Calculated properties

Formula, Symmetry, System, Method, Remark, Result
gaseous Mo(CO)5(OH2), -, name: aquapentacarbonylmolybdenum, binary-encounter-Bethe (BEB) theory on G0W0 levels//ωB97X-D3(BJ), not checked against measurements, peak value of the total electron ionisation cross-section Q_ion 24.4 Å²; electron energy at the ionization cross section maximum 85 eV
Ruddlesden-Popper Sr4Ti3O10 with 1 Sr replaced by La and 1 Ti replaced by Sc per 2 formula units, -, "most stable ordering found, relaxed to zero stress, space group P1, a ≤ b in the undistorted Ruddlesden-Popper cell, single domain at 0 K, clamped lattice", DFT (PBEsol), "the same calculation in r2SCAN+rVV10 missed its lab check; the Ruddlesden-Popper cell can't hold tilts that may lower it; the cell is polar, so this may be a frozen ferroelectric's response", isotropic average of the static dielectric tensor 84.5; εs along a 124; εb(0) 98.0; εc(0) 32.1
gas-phase ion-pair formation e⁻ + IrCp(OH2) → Ir(OH2)⁺ + Cp⁻ + e⁻, -, -, CCSD(T)//ωB97X-D3(BJ), "not checked against measurements; includes a large, rough spin-orbit shift; a ground state's spin is unsure", 0 K thermochemical limit for the reaction 9.10 eV
low-cristobalite SiO2(101) (single-silanol coverage: 4.9 nm⁻²), -, "band of the bend of OH bonded to Hf and Si (one mode per cell) at the reacting site after the step O-HfI3* + H2S → O-HfI2(SH)* + HI (earlier: HfI4 binds at O-H and loses I as HI), 1.6 nm² surface cell", DFT (PBEsol), not checked against measurements; the product may have lower forms, IR band intensity per simulation cell (electric field along the surface normal) 120 km/mol
O on C's site with added H near the interface of nitrided SiO2 on the polar faces of 4H-SiC, -, "0.9 Å into the 4H-SiC from interface 1, the Si face, (0001), of 4H-SiC against nitrided SiO2", r2SCAN meta-GGA, one site in one model; not checked against measurements, "hydrogen binding energy (> 0 if bound) relative to the interstitial 4.9 Å within 4H-SiC, EF at the VBM of 4H-SiC 0.67 eV; ΔEb (positive if bound) with respect to H_i 4.9 Å deep in the 4H-SiC, EF at midgap(4H-SiC) 2.61 eV; E_bind(H) w.r.t. H_i 4.9 Å into 4H-SiC, positive if bound, EF at CBM(4H-SiC) 1.37 eV"
the gas-phase dissociative electron attachment e⁻ + WCl4(OiPr)2 → WCl3(OiPr)2⁻ + Cl, -, -, ωB97M-V//ωB97X-D3(BJ), not checked against measurements; far from the other functionals, 0 K thermochemical limit for the reaction -0.02 eV
TiN(100) surface without adsorbates, -, "one impact of a neutral 25 eV Cl atom, 0° incidence (along the surface normal), flight line 1.08 Å from N at the top and 1.12 Å from Ti 0.2 Å beneath the top, slab temperature 0 K, depth = distance below the highest host atom, negative if above", r²SCAN molecular dynamics, "the total energy wasn't well conserved; one trajectory, not a mean", kinetic energy (KE) of the substrate atoms at a simulation time of 41.5 fs 11.94 eV; kinetic energy (KE) of the substrate atoms at a simulation time of 63.1 fs 7.21 eV; kinetic energy (KE) of the substrate atoms at a simulation time of 98.7 fs 10.05 eV; kinetic energy (KE) of the substrate atoms at a simulation time of 128.5 fs 12.74 eV; kinetic energy (KE) of the substrate atoms at a simulation time of 144.7 fs 12.43 eV; kinetic energy (KE) of the substrate atoms at a simulation time of 183.3 fs 9.04 eV
a-In-Ga-O (cation ratio In:Ga = 1:5), -, "O atom (neighbours Ga at 1.79 Å (which has 4 O), Ga at 1.93 Å (5 O), In at 2.17 Å (6 O)), sample from quench run 3, no defects, structurally rearranged to lower energy, line broadening of 1 eV, absolute energy scale set by the measured peak of ZnO", r²SCAN with half a core hole, such values missed their lab check; a learned potential made the glass, rising-edge energy at 0.25 Mb in the O K-edge absorption spectrum 532.51 eV; intensity-weighted mean energy of the O K-edge absorption (528–548 eV) 539.19 eV; oxygen K-edge absorption peak energy (1st of 3 peaks) 534.4 eV; absorption peak position E_peak at the O K edge (peak 2 of 3) 538.1 eV; O K-edge absorption peak energy (3rd of 3 peaks) 541.6 eV
wurtzite AlN with Mg on 8.33% of the cation sites and Ti on 8.33% of the cation sites, -, "(0001) film at +1% biaxial strain, one quasi-random Al40Mg4Ti4N48 cell, lowest unconstrained path found for polarization reversal in 48 formula units", HSE06 on r²SCAN+rVV10 geometries, not checked against measurements, ferroelectric switching barrier 73.5 meV per formula unit
hydroxylated α-Al2O3(0001) surface with 15.3 bridging OH groups per nm², -, "band of the symmetric C-H stretch of CH3 bonded to C (one mode per cell) at the reacting site after the step O-H* + Si(nPr)Cl3 → O-Si(nPr)Cl2* + HCl, 1.4 nm² surface cell", DFT (PBEsol), such values missed their lab check in r2SCAN+rVV10; the product may have lower forms, harmonic frequency ω 2925 cm^-1
subsurface nitrogen occupying an interstitial position in Ru(10-10), -, "3 N* per cell, areal density 4.3 nm⁻², weakest-binding one moved to its minimum-energy site in the first 2.15 Å under the surface, other N* staying adsorbed", rev-vdW-DF2, -, N z-coordinate relative to the top atoms of the clean slab (positive towards vacuum) -0.74 Å; N–Ru nearest-neighbour distance 1.85 Å; shortest distance from this nitrogen atom to another nitrogen atom of the layer 3.13 Å; atoms-in-molecules (AIM) charge of nitrogen -0.94 e
tetragonal P42/nmc Hf0.5Zr0.5O2 with Pr substituting 6.25% of the cation sites and charge-compensating vacancies on 1.56% of the O sites, -, "fully relaxed, single Hf15Zr15Pr2O63 SQS", DFT-LDA, "not checked against measurements; the tetragonal cell is distorted, and is tetragonal only on average", tr(ε∞)/3 5.33
a-La2Hf2O7, -, "reaction La-O + NH3 → La-NH2 + H-O of one molecule with one La-O bond, single typical site, bond length 2.55 Å, first shell of target La: 8 O, of leaving O: 1 Hf and 3 La, angles to the bond at O: 101°, 111°, 115°", r²SCAN+rVV10, a learned potential made the glass; other bonds change too; includes a lasting rearrangement of the glass, ΔE_ZPE (free gas + empty glass → pre-reactive complex) 0.12 eV
a shorted capacitor of tetragonal (P4mm) PbTiO3 (001) on SrO-ended SrRuO3(001) and under SrO-ended SrMoO3(001), -, "17 cation planes thick, ending in TiO2, cubic perovskite SrRuO3 and cubic perovskite SrMoO3 strained to fit the film, abrupt single-domain model, polarized away from the top interface, reached by spontaneous reversal from the opposite polarity", TASK on r²SCAN+rVV10 geometries, "not checked against measurements; carriers spilled into the film in r2SCAN+rVV10, so barriers and fields reflect a pinned band edge, not the interface", internal electric field along the film normal (positive along the polarization) -4.0 MV/cm
"OH-covered monoclinic HfO2(-111) (2.3 terminal OH nm⁻², 2.3 bridging OH nm⁻²)", -, "band of the antisymmetric Hf-O stretch of O bonded to four Hf (mixed with the Hf-O stretch of OH bonded to two Hf; one mode per cell) at the reacting site after the step O-HfCl3* + H2O → O-HfCl2(OH)* + HCl (earlier: HfCl4 binds at O-H and loses Cl as HCl), 1.3 nm² surface cell", r²SCAN+rVV10, the product may have lower forms, ⟨d⟩ of the stretching bonds 2.239 Å; axial component of the bond's Cartesian interatomic force constant 1.1 eV/Å²
O vacancy plus added NH near the interface between amorphous Al2O3 and the amorphous InGaZnO4 beneath it, -, 0.4 Å into the a-Al2O3 from interface 2, HISS, one site in one model; includes a wider rearrangement of the stack; a lower state of another sort isn't counted; an unsure charge correction; a lower structure may be missing; the passivant doesn't stay bonded at the defect; not checked against measurements, "passivation reaction energy (exothermic negative), chemical potentials from N2 and H2 molecules, Fermi level at midgap of amorphous InGaZnO4 -1.07 eV; energy change on passivating with NH3 and liberating H2 (negative if exothermic), EF at mid-gap of amorphous InGaZnO4 0.15 eV"
the reaction MoI4* + Si* → MoI3* + SiI* on Si-terminated Mo3Si(110) precovered with 17.7 Si per nm², -, 1.35 nm² cell, harmonic transition-state theory on optB88-vdW//rev-vdW-DF2, "the same calculation in rev-vdW-DF2 missed its lab check on clean surfaces' barriers; the surface itself rearranges; the search may have missed a lower arrangement of the layer; the path may rise further; only an estimate, as no saddle converged", "log10 of the forward reaction rate per site in s⁻¹ at unit coverages and 200 °C 5.5; log10 of the forward reaction rate per site in s⁻¹ at unit coverages and 300 °C 6.8; log10 of the forward reaction rate per site in s⁻¹ at unit coverages and 400 °C 7.6; log₁₀(k_−1/s⁻¹), reverse step, per site with θ = 1 for each reacting adsorbate, T = 300 °C -4.0"
the reaction Ir(EtCp)(chd)* + H* → Ir(chd)* + EtCpH* on Ir(211), -, "EtCpH: 1-ethylcyclopentadiene, chd: 1,3-cyclohexadiene", optB88-vdW//rev-vdW-DF2, "the same calculation in rev-vdW-DF2 missed its lab check; an adsorbate's ring lies on the surface, and has nearly left its metal; close to its periodic image, so may depend on the cell's size; a lower path, on which other bonds change too, may exist; a much lower path may exist; only an estimate, as no saddle converged", activation energy Ea (reference: reactants adsorbed separately) 2.10 eV
clean (10-10) facet of GaN, -, "ordered monolayer of the carboxylic acid C3H6O2 (R-COOH → RCOO* + H*, R = ethyl, H* on a surface anion), coverage 4.06 molecules nm⁻², 2 per surface cell", r²SCAN+rVV10 on rev-vdW-DF2 geometries, not checked against measurements, energy change per molecule on reaction of the gas with the uncoated surface (negative if energy is released) -3.49 eV
gas-phase reaction Ru(EtCp)(dmpd) + Si(NH2)4 → Ru(dmpd)(NH2) + Si(NH2)3(cyclo[C(CH2CH3)CHCHCHCH]), -, "second reactant: a molecular model of an amino group; surface modeled: silicon nitride; dmpd: 2,4-dimethylpentadienyl", transition-state theory with Eckart tunneling on ωB97M-V//ωB97X-D3(BJ), "not checked against measurements; another of the model's groups binds in the highest saddle, which may lie too low; a lower saddle may exist", "log₁₀ reaction probability per collision (100 °C, high-pressure limit) -41.0; log₁₀ reaction probability per collision (200 °C, high-pressure limit) -32.4; log₁₀ reaction probability per collision (300 °C, high-pressure limit) -28.0; log₁₀ reaction probability per collision (400 °C, high-pressure limit) -24.9"
amorphous InGaZnO4 of low density (5.24 g/cm³), -, "In atom (neighbours O at 1.98, 2.06 and 2.09 Å; H at 1.90 Å; nearest metal Zn at 3.31 Å; 1.9 Å from the defect) at an O vacancy holding one H (charge 0; as H on metal; the missing O was bonded to 2 In, 1 Ga and 1 Zn; nearest metals Zn at 1.7 Å, Ga at 1.9 Å, In at 2.3 Å, In at 2.6 Å and In at 3.9 Å)", r2SCAN meta-GGA, a learned potential made the glass; this form is never the stable one in HSE06, l = 0 component of the spin population in the atom's PAW augmentation sphere 0.016 electrons; p-electron spin moment of the atom within its PAW sphere 0.028 electrons; d component of the site-projected spin magnetisation (PAW sphere) 0.007 electrons
β-Si3N4(0001) with 6.0 NH2 and 6.0 NH per nm², -, "reaction N-SiH2(NEt2)* + NH2 → N-SiH(NH2)(NEt2)* + H (ligand's substitution by a radical; following N-H* + SiH2(NEt2)2 → N-SiH2(NEt2)* + HNEt2; the grafted Si is bonded to one NH of the surface), 1.50 nm² cell", HSE06-D3(BJ)//r²SCAN+rVV10 with a CCSD(T) cluster correction, not checked against measurements, "ΔE_rxn from the separated reactants to the separated products -0.78 eV; reaction energy from separated reactants to adsorbed products, before desorption -0.77 eV; energy required to desorb the gaseous product 0.00 eV"
3C-SiC, F-43m, "B on C's site next to N on C's site, 3C polytype, charge +1, spin 1/2, about Cs symmetry, nucleus: Si with 3 C at 1.87 to 1.90 Å and 1 B at 1.98 Å, 1.98 Å from the atom with the most spin, mean of 2 alike", DD-PBE0 on HSE06 geometries, -, net spin within the atom's Voronoi cell 0.073 electrons
bare (10-10) face of AlN, -, "surface Al atom (bonded to 3 N, and to N of the adsorbate; level with the adsorbate-free surface's top heavy atom; one of 3 alike) beside the adsorbed product of the step Ti(NMe2)4 → Ti(NMe2)3* + NMe2*, adsorbed at a surface density of 1.08 × 10¹⁴ per cm²", r²SCAN+rVV10, the product may have lower forms, length of the shortest aluminum–nitrogen bond 1.86 Å; maximum Al–N bond length 1.90 Å; distance from surface Al to the bonded N atom of the adsorbate 1.91 Å
amorphous InGaZnO_x (In/Ga/Zn molar ratio 1/4/1), -, "O atom (of a hydroxyl; neighbours Ga at 2.03 Å (which has 5 O), In at 2.22 Å (6 O), In at 2.23 Å (5 O); H at 0.963 Å; 0.96 Å from the defect) at interstitial H (charge +1; as a hydroxyl; nearest metals Zn at 2.4 Å, Ga at 2.5 Å, Ga at 2.5 Å, In at 2.7 Å and In at 2.8 Å)", LAK on r²SCAN geometries, such values missed their lab check; a learned potential made the glass, oxygen-17 quadrupolar coupling C_Q -6.20 MHz; quadrupole asymmetry parameter η 0.17
a-Ga-Zn-O (cation ratio Ga:Zn = 5:1), -, "O atom (of a hydroxyl; neighbours Ga at 1.92 Å (which has 4 O), Ga at 1.95 Å (5 O); H at 0.993 Å; 0.99 Å from the defect) at interstitial H (charge +1; as a hydroxyl; nearest metals Ga at 2.3 Å, Ga at 2.4 Å, Ga at 2.7 Å, Ga at 2.9 Å and Ga at 3.0 Å)", HSE06 ΔSCF on r²SCAN geometries, "a learned potential made the glass; without the cell's charged background, about 0.2 eV higher per unit of positive charge", O 1s binding energy relative to the average for oxygen in the defect-free film 1.31 eV
gas-phase dissociation SbH2(NHtBu) → SbH2 + NHtBu, -, -, ωB97M-V//ωB97X-D3(BJ), not checked against measurements, bond dissociation energy at 0 K 2.32 eV
adsorbed Co(CO)3(NO) on a bare monoclinic ZrO2 (-111) surface, -, "adsorbed as the whole molecule, 0.75 per square nanometre", r²SCAN+rVV10, -, "q_ads (Bader, net) -0.17 e; ΔE_vac on adsorption 0.51 eV"
clean (001) face of TiSi2 in the C54 structure, -, "reacted Ti(NEtMe)4 (split into C9H24N3Ti (on Si and Ti) and C3H8N (on Ti)), adsorbed at a surface density of 0.64 × 10¹⁴ per cm²", r²SCAN on r²SCAN+rVV10 geometries, "the thin slab distorts; the surface is metastable, as it has a lower form; other products may be lower", work function of the adsorbate-covered surface 3.21 eV
"rearranged form of fluorinated β-Ga2O3(010), with terminal F and bridging F", -, "recoil ejection of O from the surface, primary knock-on atom O, 3.01 Å deeper than the outermost atom, 4 O–Ga bonds to the slab, directed along the normal toward vacuum, 1.37 nm² cell, 0 K", r2SCAN meta-GGA, -, mean d_O-Ga to the surface prior to the kick 2.01 Å; q_Bader of the kicked O (before the kick) -1.30 e; average QTAIM charge of the Ga atoms directly bonded to it before the impulse 1.99 e
hydroxylated wurtzite-phase ZnO(10-10) carrying 3.0 terminal and 3.0 bridging OH with 3.0 co-adsorbed H2O per nm², -, "surface O atom (bonded to H and Zn, and to Zr of the adsorbate; accepting an H bond from O; 0.1 Å above the adsorbate-free surface's top heavy atom) beside the adsorbed product of the step O-H* + Zr(NMe2)4 → O-Zr(NMe2)3* + HNMe2, adsorbed at a surface density of 0.75 × 10¹⁴ per cm²", r²SCAN ΔSCF on r²SCAN+rVV10 geometries, "its lab check passed, but had no case like this; the product may have lower forms", "O 1s BE (vs. E_vac of the adsorbate-free surface, one-point calibration to experiment) 536.49 eV; O 1s binding energy shift relative to the substrate peak 1.53 eV; initial-state component of the O 1s binding energy shift with respect to the substrate line 0.45 eV; final-state (screening) contribution to the O 1s binding energy shift from the substrate line 1.08 eV"
a shorted capacitor of polar (Pca21) Hf0.5Zr0.5O2 (001) between Mo(110) electrodes, -, "8 cation planes thick, ordered alloy, bcc Mo strained to fit the film, abrupt single-domain model, polarization counted from cubic fluorite, with 1/2 O removed for each outermost cation at its top interface, polarized toward the top interface", r²SCAN+rVV10, not checked against measurements, internal electric field along the film normal (positive along the polarization) -2.8 MV/cm